Computed values

Compound, Space group, Functional, Mean atomic volume [Å³ per atom]
Mg5Se2Te3, I-4m2, r2SCAN, 30.6
Pd6TaW, Cmmm, PET-OMat-S (machine-learned potential), 15.3